{"formula": "hydroxylated m-ZrO2(-111) at a bridging OH coverage of 4.5 nm⁻²", "case": "N atom (in C9H17N2Zr; bonded to 2 C and Zr, and to Zr of the surface; one of 2 alike) of the adsorbed product of the step O-H* + ZrCp(NMe2)3 → O-Zr(C5H5)(NMe2)2* + HNMe2, surface coverage 0.75 nm⁻²", "xc": "PBEsol ΔSCF on r2SCAN+rVV10 geometries", "remark": "not checked against measurements; the product may have lower forms", "N 1s BE shift vs. N bonded to 2 C and Zr in ZrCp(NMe2)3(g) [eV]": -0.32}
{"formula": "clean CoSi2(111) surface with Si–Co–Si trilayer termination", "case": "N atom (bonded to 2 H and N, and to Si of the surface) of intact adsorbed N2H4, surface coverage 0.91 nm⁻²", "xc": "r2SCAN ΔSCF on r2SCAN+rVV10 geometries", "remark": "not checked against measurements", "ΔBE(N 1s) vs. N bonded to 2 H and N in N2H4(g) after adding Φ of the adsorbate-free surface [eV]": 0.80, "initial-state (IS) contribution to the N 1s core-electron binding energy (CEBE) shift from N coordinated by 2 H and one N in gaseous N2H4, corrected by adding the adsorbate-free substrate's work function [eV]": 4.10, "final-state relaxation component of the N 1s chemical shift referenced to N bonded to 2 H and N in the free N2H4 molecule after adding the work function of the surface without the adsorbate [eV]": -3.30}
{"formula": "β-Si3N4", "sg": "P63/m", "case": "Ge on Si's site, charge -2, atom: N with 2 Si at 1.69 Å and 1 Ge at 2.01 Å, 1.8 Å from the defect", "xc": "PBEsol ΔSCF on r2SCAN geometries", "remark": "such values missed their lab check", "N 1s binding energy shift with respect to the corresponding site in the pristine bulk [eV]": -2.04, "N 1s core-level binding energy shift relative to the average over N sites in the perfect crystal [eV]": -1.95}
{"formula": "Si2N2O on Si(001)", "case": "N atom (bonded to 3 Si at 1.67 to 1.80 Å; 4.6 Å into the amorphous Si2N2O from the interface) in a stack", "xc": "r2SCAN ΔSCF on HSE06 geometries", "remark": "atoms' shifts narrowly missed their lab check; one small model of the interface", "N 1s BE shift (reference: mean peak position inside the amorphous Si2N2O film) [eV]": 0.38}
{"formula": "O(2×2)/Ru(0001) surface with hcp-site O at 1/4 ML coverage", "case": "N atom (bonded to N and C, and to Ru of the surface) of intact adsorbed benzotriazole, surface coverage 0.99 nm⁻²", "xc": "r2SCAN ΔSCF on r2SCAN+rVV10 geometries", "remark": "not checked against measurements", "core-level N 1s binding-energy shift (relative to N bonded to N and C in gaseous benzotriazole, after adding the adsorbate-free surface's work function) [eV]": -0.93, "initial-state part of the N 1s shift (relative to N bonded to N and C in gaseous benzotriazole, after adding the adsorbate-free surface's work function) [eV]": 2.67, "final-state (screening) part of the N 1s shift (relative to N bonded to N and C in gaseous benzotriazole, after adding the adsorbate-free surface's work function) [eV]": -3.60}
{"formula": "clean (100) surface of silicon with p(2×2) ordering of buckled dimers", "case": "N atom (bonded to 2 C and Zr; one of 2 alike) of intact adsorbed Zr(NMe2)4, surface coverage 0.85 nm⁻²", "xc": "r2SCAN ΔSCF on r2SCAN+rVV10 geometries", "remark": "not checked against measurements", "core-level shift (CLS) of N 1s relative to N with 2 C and one Zr as bonded neighbours in the isolated Zr(NMe2)4 molecule [eV]": 0.19, "N 1s core-level shift excluding final-state screening (vs. N coordinated to 2 C and one Zr in Zr(NMe2)4 gas) [eV]": 1.78, "final-state (screening) part of the N 1s shift (relative to N bonded to 2 C and Zr in gaseous Zr(NMe2)4) [eV]": -1.59}
{"formula": "α-cristobalite SiO2(101) slab with single (Q3) silanols at a coverage of 4.9 nm⁻²", "case": "N atom (in C8H21HfN2O2; bonded to 2 C and Hf; one of 2 alike) of the adsorbed product of the step O-Hf(NEtMe)3* + glycol → O-Hf(NEtMe)2(OCH2CH2OH)* + HNEtMe (earlier: Hf(NEtMe)4 binds at O-H and loses NEtMe as HNEtMe), surface coverage 0.61 nm⁻²", "xc": "PBEsol ΔSCF on r2SCAN+rVV10 geometries", "remark": "not checked against measurements; the product may have lower forms", "change in N 1s binding energy from its value for N bonded to 2 C and one Hf in tetrakis(ethylmethylamido)hafnium(IV) vapour [eV]": 0.24}
{"formula": "pristine Rh(111)", "case": "N atom (in C8H24N4Ta; bonded to 2 C and Ta, and to Rh of the surface; one of 2 alike) of reacted Ta(NMe2)5 (split into C8H24N4Ta (on Rh) and C2H6N (on Rh)), surface coverage 1.01 nm⁻²", "xc": "PBEsol ΔSCF on r2SCAN+rVV10 geometries", "remark": "not checked against measurements; other products may be lower", "N 1s CLS vs. the average over distinct N sites bonded to 2 C and Ta in gaseous pentakis(dimethylamido)tantalum(V), aligned to the vacuum level by adding the adsorbate-free slab's work function [eV]": 0.82}
{"formula": "hydroxylated α-Al2O3(0001) slab carrying 15.3 bridging OH groups per square nanometer of surface", "case": "N atom (in C9H24HfN3; bonded to 2 C and Hf; one of 3 alike) of the adsorbed product of the step O-H* + Hf(NEtMe)4 → O-Hf(NEtMe)3* + HNEtMe, surface coverage 0.73 nm⁻²", "xc": "PBEsol ΔSCF on r2SCAN+rVV10 geometries", "remark": "not checked against measurements; the product may have lower forms", "change in N 1s binding energy from its value for N bonded to 2 C and one Hf in tetrakis(ethylmethylamido)hafnium(IV) vapour [eV]": -1.53}
{"formula": "wurtzite GaN", "sg": "P63mc", "case": "Al on Ga's site next to interstitial H, charge +1, atom: N with 1 H at 1.01 Å, 1 Al at 1.90 Å and 2 Ga at 1.96 to 1.97 Å, 1.0 Å from the defect", "xc": "PBEsol ΔSCF on r2SCAN geometries", "remark": "such values missed their lab check", "N 1s core-level shift relative to the perfect crystal [eV]": 1.11}
{"formula": "hydroxylated (-111) surface of monoclinic HfO2 with 2.3 terminal and 2.3 bridging OH groups per nm²", "case": "N atom (in C7H12HfNO; bonded to 2 C and Hf, and to Hf of the surface) of the adsorbed product of the step O-Hf(C5H5)(NMe2)2* + H2O → O-Hf(C5H5)(NMe2)(OH)* + HNMe2 (earlier: HfCp(NMe2)3 binds at O-H and loses NMe2 as HNMe2), surface coverage 0.76 nm⁻²", "xc": "r2SCAN ΔSCF on r2SCAN+rVV10 geometries", "remark": "not checked against measurements; the product may have lower forms", "N 1s binding energy shift vs. N bound to 2 C and Hf in HfCp(NMe2)3 vapor [eV]": 0.14, "N 1s BE shift (initial-state only, vs. N bound to 2 C and Hf in CpHf(NMe2)3 gas) [eV]": 1.15, "screening part of the nitrogen 1s core-level shift measured from N with 2 C and one Hf as bonded neighbours in CpHf(NMe2)3 vapour [eV]": -1.01}
{"formula": "GaAs", "case": "N_i, charge +1, atom: N with 1 Ga at 1.87 Å and 2 As at 1.90 Å, part of the defect", "xc": "r2SCAN ΔSCF", "remark": "such values missed their lab check; one k-point can split like atoms by about 0.3 eV", "ΔEB(N 1s) relative to N_As (q = 0) [eV]": -0.15, "initial-state term of ΔEB(N 1s) (reference: N on the As site, defect charge 0) [eV]": -0.49, "final-state component of the N 1s CLS (vs. N_As with q = 0) [eV]": 0.34}
{"formula": "wurtzite AlN", "sg": "P63mc", "case": "W on Al's site, charge +3, atom: N with 1 W at 1.88 Å and 3 Al at 2.02 Å, 1.9 Å from the defect", "xc": "r2SCAN ΔSCF", "remark": "such values missed their lab check", "N 1s core-level shift relative to the perfect crystal [eV]": 2.97, "initial-state term of ΔEB(N 1s) (defective minus perfect crystal) [eV]": 3.49, "final-state contribution to the N 1s core-level shift relative to the perfect crystal [eV]": -0.52}
{"formula": "SiO2 on the polar faces of GaN", "case": "N atom (bonded to 4 Ga at 1.90 to 2.01 Å; 5.2 Å from the defect's centre; 0.7 Å into the GaN from the interface at the N face (000-1) of GaN) at an N vacancy (charge -1; 5.9 Å into the GaN from the interface at the N face (000-1) of GaN) in a stack", "xc": "r2SCAN ΔSCF on HSE06 geometries", "remark": "atoms' shifts narrowly missed their lab check; one small model of the interface", "ΔEB(N 1s) relative to the same atom in the defect-free system [eV]": -0.34}
{"formula": "pristine Cu(111)", "case": "N atom (in C6H18N3Ti; bonded to 2 C and Ti; one of 3 alike) of the adsorbed product of the step Ti(NMe2)4 → Ti(NMe2)3* + NMe2*, surface coverage 1.14 nm⁻²", "xc": "RPBE ΔSCF on r2SCAN+rVV10 geometries", "remark": "not checked against measurements; the product may have lower forms", "XPS chemical shift of N 1s relative to nitrogen bonded to 2 C and Ti in gaseous tetrakis(dimethylamido)titanium, corrected by adding the adsorbate-free substrate's work function [eV]": -0.07}
{"formula": "monoclinic InGaZnO4", "sg": "P2/m", "case": "(Si_Ga + N_O) complex, Ga and Zn ordered in rows, charge 0, on the O site with 2 Ga at 1.90 Å and 2 Zn at 1.99 to 2.34 Å, atom: N with 1 Si at 1.70 Å, 1 Ga at 1.93 Å and 2 Zn at 1.98 to 2.18 Å, part of the defect", "xc": "r2SCAN ΔSCF", "remark": "such values missed their lab check", "ΔEB(N 1s) relative to N_O (q = -1) [eV]": 0.78, "initial-state term of ΔEB(N 1s) (reference: N on the O site, defect charge -1) [eV]": 0.54, "final-state component of the N 1s CLS (vs. N_O with q = -1) [eV]": 0.24}